Computed values

crystal  case  method  remark  result
W on In's site with added H near the interface of amorphous HfO2 on amorphous In3GaZn2O8  6.6 Å into the amorphous In3GaZn2O8 from interface 1  TASK  one site in one model; the glass itself may hold the carrier; the same calculation in HSE06 missed its lab check  +4/+3 trap level above the valence band edge of amorphous In3GaZn2O8 1.86 eV
EtCOOH adsorbed on bare α-Al2O3(0001)  coverage 0.73 per nm², intact  rev-vdW-DF2//r2SCAN+rVV10  at best metastable, as a reacted form is lower in r2SCAN+rVV10  binding energy to the surface (negative if bound) -1.57 eV